Calculated properties

BEEF-vdW predicts that a silicon atom occupying a gold lattice site in L10 AuCu (P4/mmm, #123) (1 in 16) (remark: doubtful: it includes the strain energy of another functional's geometry) has a substitution energy of 0.32 eV. r²SCAN predicts that a lead atom occupying an aluminum lattice site in Ni4Al (C2/m, #12) (1 in 6) has a substitution energy of 2.66 eV. optB88-vdW predicts that a neutral Ag-on-Hf antisite in HfPd2Ag (P4/mmm) (32-atom cell) has a density of states within about 0.4 eV of the Fermi energy of 0.339 states/eV per atom. PBEsol predicts that AgCuAu2Sn2 (Immm) has a density of states within about 0.2 eV of the Fermi energy of 0.329 states/eV per atom. HISS predicts that a 2D sheet of GeP (germanium phosphide) (R-3m, #166) (1 layer) has an IP of 6.53 eV. r²SCAN predicts that N substituting for S (site 2 of 3) in MgHf4S8 (C2/m) (1 in 16) has a density of states within about 0.4 eV of the Fermi energy of 0.304 states/eV per atom. r²SCAN predicts that a (11-20)-oriented surface of HgZn4Se2Te3 (R3m, #160) (4.2 Å film) has a computed VBM–CBM gap of 2.40 eV. PBEsol predicts that AgAlSTe (Cc, #9) has an E_f of -0.50 eV per atom. LDA predicts that a (11-20)-oriented surface of Ag4Al3 (R-3m, #166) (7.2 Å film) has a surface formation energy of 1.37 J/m². HSE06 predicts that a (11-20)-oriented surface of EuCdPb (P63mc, #186) (10.0 Å film) has an electron work function of 3.50 eV. r²SCAN predicts that a (11-20)-oriented surface of Hg2Zn2S3Te (P3m1, #156) (10.1 Å film) has an E_vac − E_CBM of 4.23 eV. HSE06 gives an aluminum atom occupying a tin lattice site (7-fold site) in Ru3Sn7 (Im-3m, #229) (1 in 28) (remark: doubtful) a substitution energy of -0.06 eV.